Calculations on BaCdIn [C2/m] with r2SCAN meta-GGA yield a ρ(300 K) of 67 μΩ cm.

With r2SCAN+rVV10, we obtain for a (101)-oriented surface of NaCd$_{3}$ [Fm$\bar{3}$m] a surface formation energy of 0.6 J/m².

Calculations on Ca$_{2}$SnO$_{4}$ [Pbam] with a learned potential, harmonic, on a structure that the potential relaxed and DFT didn't yield a lowest zone-center optical phonon frequency (MLIP, imaginary shown as negative) of 110 cm-1, a maximum phonon frequency at Γ from a machine-learned interatomic potential (no NAC) of 645 cm-1, a MLIP-predicted frequency of the softest cell-doubling mode (negative for an unstable mode) of 69 cm-1, a MLIP minimum phonon frequency ω$_{min}$ (negative if imaginary, otherwise 0) of 0 cm-1, a highest phonon frequency from a machine-learned interatomic potential of 698 cm-1 and a ⟨ω$_{ph}$⟩ (ML potential) of 344 cm-1.

With r2SCAN meta-GGA, we obtain for TaMn3 [Fm-3m] a calculated band gap of 0.0 eV.